Computed values

orthorhombic ScCu₅Al₇ (#44) by r2SCAN meta-GGA → elastic constant C11 224 GPa, elastic constant C12 74.0 GPa, elastic constant C13 57.4 GPa, elastic constant C22 235 GPa, elastic constant C23 64.3 GPa, elastic constant C33 259 GPa
tetragonal MgRuSn₄ (#140) by r2SCAN meta-GGA → elastic constant C11 174 GPa, elastic constant C12 38.7 GPa, elastic constant C13 42.5 GPa, elastic constant C33 167 GPa, elastic constant C44 48.5 GPa, elastic constant C66 59.1 GPa
monoclinic Zr₂Mn₃Ni₄ (#12) by r2SCAN meta-GGA → elastic constant C11 210 GPa, elastic constant C12 87.2 GPa, elastic constant C13 85.6 GPa, elastic constant C22 213 GPa, elastic constant C23 103 GPa, elastic constant C33 259 GPa
orthorhombic ScMoFe (#74) by r2SCAN meta-GGA → elastic constant C11 266 GPa, elastic constant C12 89.7 GPa, elastic constant C13 105 GPa, elastic constant C22 171 GPa, elastic constant C23 91.6 GPa, elastic constant C33 179 GPa
La2AlSn2 (C2/m) by r2SCAN meta-GGA → elastic constant C44 59.0 GPa, elastic constant C55 17.1 GPa, elastic constant C66 29.7 GPa, elastic constant C15 -12.6 GPa, elastic constant C25 2.5 GPa, elastic constant C35 -16.7 GPa
SrAg2F8 (I-4) by r2SCAN meta-GGA → elastic constant C16 -4.6 GPa
rhombohedral Sc₄MgZn₃ (#166) by r2SCAN meta-GGA → elastic constant C11 147 GPa, elastic constant C12 44.7 GPa, elastic constant C13 26.1 GPa, elastic constant C33 165 GPa, elastic constant C44 35.6 GPa, elastic constant C14 -17.1 GPa
rhombohedral ZnTe₆O₁₃ (#148) by r2SCAN meta-GGA → elastic constant C11 107 GPa, elastic constant C12 26.1 GPa, elastic constant C13 14.3 GPa, elastic constant C33 112 GPa, elastic constant C44 19.0 GPa, elastic constant C14 3.4 GPa
triclinic Bi₂AlSe₂BrCl₄ (#2) by r2SCAN+rVV10 → elastic constant C45 0.4 GPa, elastic constant C46 -2.0 GPa, elastic constant C56 -1.6 GPa
monoclinic SrSi₇N₁₀ (#7) by r2SCAN meta-GGA → elastic constant C46 -10.0 GPa
tetragonal CoRh₅Al₄ (#123) by r2SCAN meta-GGA → elastic constant C11 353 GPa, elastic constant C12 139 GPa, elastic constant C13 152 GPa, elastic constant C33 330 GPa, elastic constant C44 125 GPa, elastic constant C66 123 GPa
tetragonal ScPd₇Si₂ (#139) by r2SCAN meta-GGA → elastic constant C11 242 GPa, elastic constant C12 157 GPa, elastic constant C13 118 GPa, elastic constant C33 262 GPa, elastic constant C44 43.1 GPa, elastic constant C66 102 GPa
HfPd12In3 (P4/mmm) by r2SCAN meta-GGA → elastic constant C11 204 GPa, elastic constant C12 152 GPa, elastic constant C13 146 GPa, elastic constant C33 199 GPa, elastic constant C44 80.0 GPa, elastic constant C66 81.3 GPa
Y6N5 (C2/m) by r2SCAN meta-GGA → elastic constant C11 274 GPa, elastic constant C12 69.1 GPa, elastic constant C13 67.2 GPa, elastic constant C22 279 GPa, elastic constant C23 67.4 GPa, elastic constant C33 286 GPa
Sc3TiCo4 (P4/mmm) by r2SCAN meta-GGA → elastic constant C11 221 GPa, elastic constant C12 59.1 GPa, elastic constant C13 61.6 GPa, elastic constant C33 216 GPa, elastic constant C44 68.5 GPa, elastic constant C66 67.7 GPa
TbRh2Si2 (I4/mmm) by r2SCAN meta-GGA → elastic constant C11 276 GPa, elastic constant C12 136 GPa, elastic constant C13 100 GPa, elastic constant C33 272 GPa, elastic constant C44 99.5 GPa, elastic constant C66 135 GPa
triclinic C₁₀H₁₂N₄O₅S (#1) by r2SCAN+rVV10 → elastic constant C45 -3.2 GPa, elastic constant C46 -3.9 GPa, elastic constant C56 4.5 GPa
orthorhombic WNi₆Sb (#25) by r2SCAN meta-GGA → elastic constant C44 79.8 GPa, elastic constant C55 64.7 GPa, elastic constant C66 57.6 GPa
monoclinic Ba₃Sc₂Bi₄ (#12) by r2SCAN+rVV10 → elastic constant C11 37.2 GPa, elastic constant C12 23.2 GPa, elastic constant C13 16.0 GPa, elastic constant C22 51.2 GPa, elastic constant C23 13.8 GPa, elastic constant C33 50.8 GPa
monoclinic YAu₆Al (#12) by r2SCAN meta-GGA → elastic constant C11 183 GPa, elastic constant C12 113 GPa, elastic constant C13 96.3 GPa, elastic constant C22 144 GPa, elastic constant C23 113 GPa, elastic constant C33 147 GPa
Sr5Al5Sb (P-6m2) by r2SCAN meta-GGA → elastic constant C11 71.9 GPa, elastic constant C12 23.8 GPa, elastic constant C13 17.3 GPa, elastic constant C33 78.8 GPa, elastic constant C44 20.8 GPa
monoclinic RbGaCr₂O₈ (#12) by r2SCAN meta-GGA → elastic constant C46 2.4 GPa
Sr2CrO5 (C2/m) by r2SCAN meta-GGA (remark: elastically unstable) → elastic constant C46 -30.5 GPa
NiTi4(PO4)6 (R-3) by r2SCAN+U → elastic constant C11 245 GPa, elastic constant C12 104 GPa, elastic constant C13 66.7 GPa, elastic constant C33 151 GPa, elastic constant C44 51.4 GPa, elastic constant C14 -5.4 GPa
Bi2Te (I41/amd) by r2SCAN+rVV10 → elastic constant C11 61.5 GPa, elastic constant C12 33.2 GPa, elastic constant C13 42.6 GPa, elastic constant C33 105 GPa, elastic constant C44 25.9 GPa, elastic constant C66 23.0 GPa
Mn6Co5Ge (Cmmm) by r2SCAN meta-GGA → elastic constant C44 141 GPa, elastic constant C55 140 GPa, elastic constant C66 63.0 GPa
tetragonal Sr₂PdGa₃Al₄ (#115) by r2SCAN meta-GGA → elastic constant C11 107 GPa, elastic constant C12 36.3 GPa, elastic constant C13 49.1 GPa, elastic constant C33 114 GPa, elastic constant C44 31.0 GPa, elastic constant C66 35.2 GPa
rhombohedral Y₈Ge₃Se₄S (#166) by r2SCAN meta-GGA → elastic constant C11 142 GPa, elastic constant C12 37.9 GPa, elastic constant C13 48.9 GPa, elastic constant C33 127 GPa, elastic constant C44 63.3 GPa, elastic constant C14 -16.8 GPa
rhombohedral Bi₂NiGaO₆ (#146) by r2SCAN+U → elastic constant C11 247 GPa, elastic constant C12 131 GPa, elastic constant C13 70.2 GPa, elastic constant C33 161 GPa, elastic constant C44 58.1 GPa, elastic constant C14 7.0 GPa
Ba2Au3GaSb4 (P-4m2) by r2SCAN+rVV10 → elastic constant C11 82.5 GPa, elastic constant C12 61.7 GPa, elastic constant C13 54.2 GPa, elastic constant C33 89.2 GPa, elastic constant C44 30.8 GPa, elastic constant C66 20.8 GPa
monoclinic MnFeSi₂ (#4) by r2SCAN meta-GGA → elastic constant C11 359 GPa, elastic constant C12 114 GPa, elastic constant C13 104 GPa, elastic constant C22 363 GPa, elastic constant C23 106 GPa, elastic constant C33 368 GPa
monoclinic Sc₆IrAl₃ (#11) by r2SCAN meta-GGA → elastic constant C46 14.1 GPa